Computed values

Q: What does HSE06, corrected for spin-orbit coupling give for δ-TaN (Fm-3m)?
A: The formation enthalpy is -0.89 eV per atom.
Experiment gives TaN (phase not stated) a formation enthalpy of -58.2 kcal/mol (298 K).

Task: estimate the HSEsol result for honeycomb sodium iridate (remark: without LO-TO splitting).
Answer: highest phonon wavenumber at q = 0 (without LO–TO splitting) 601 1/cm